Calculated properties

amorphous In-Ga oxide (In:Ga = 2:1), In atom (bonded to 4 O and 1 H; to 6 O without the defect; 1.95 Å from the defect) at an O vacancy holding two H (charge 0; as two H on metals; the missing O was bonded to 2 In and 1 Ga; nearest metals Ga at 1.9 Å, In at 2.0 Å, In at 2.1 Å, In at 3.4 Å and In at 3.8 Å) | HSE06 on r2SCAN geometries (remark: such values missed their lab check, which had only other elements; a learned potential made the glass; the structure isn't a minimum in HSE06; includes a lasting rearrangement of the glass) | ¹¹⁵In C_Q -290 MHz
a-In-Zn-O (cation ratio In:Zn = 2:1), In atom (bonded to 5 O at 2.11 to 2.19 Å), pristine structure from quench run 8 | HSE06 on r2SCAN geometries (remark: such values missed their lab check, which had only other elements; a learned potential made the glass; the sign means little, as η is near 1) | ¹¹⁵In C_Q -79 MHz
a-In-Zn-O (cation ratio In:Zn = 5:1), In atom (bonded to 5 O at 2.07 to 2.16 Å), pristine structure from quench run 3 | HSE06 on r2SCAN geometries (remark: such values missed their lab check, which had only other elements; a learned potential made the glass) | ¹¹⁵In C_Q 259 MHz
amorphous In-Ga-Zn oxide (In:Ga:Zn = 10:1:1), In atom (bonded to 6 O; 2.37 Å from the defect) at interstitial H (charge -1; as a hydroxyl; nearest metals In at 2.4 Å, In at 2.5 Å, In at 2.7 Å, In at 2.9 Å and Ga at 3.2 Å) | r²SCAN (remark: such values missed their lab check, which had only other elements; a learned potential made the glass; it may ionize in a larger cell; metals trap two of the electrons, and in HSE06 such forms are almost never as stable as charge +1; includes a lasting rearrangement of the glass) | ¹¹⁵In C_Q -116 MHz | EFG asymmetry parameter η 0.47
a-In-Ga-O (cation ratio In:Ga = 1:1), In atom (bonded to 6 O at 2.05 to 2.29 Å), pristine structure from quench run 8 | HSE06 on r2SCAN geometries (remark: such values missed their lab check, which had only other elements; a learned potential made the glass) | ¹¹⁵In C_Q 252 MHz
amorphous In-Ga-Zn oxide (In:Ga:Zn = 3:2:1), In atom (bonded to 5 O at 2.11 to 2.21 Å), defect-free, quenched sample 6 | HSE06 on r2SCAN geometries (remark: such values missed their lab check, which had only other elements; a learned potential made the glass; the sign means little, as η is near 1) | ¹¹⁵In C_Q -154 MHz
amorphous In2O3, In atom (bonded to 4 O; 3.39 Å from the defect) at an O vacancy holding two H (charge +2; as one H on metal and a hydroxyl; the missing O was bonded to 4 In; nearest metals In at 2.1 Å, In at 2.1 Å, In at 2.4 Å, In at 2.6 Å and In at 3.5 Å) | r²SCAN (remark: such values missed their lab check, which had only other elements; a learned potential made the glass; the sign means little, as η is near 1) | ¹¹⁵In C_Q 282 MHz | EFG asymmetry parameter η 0.93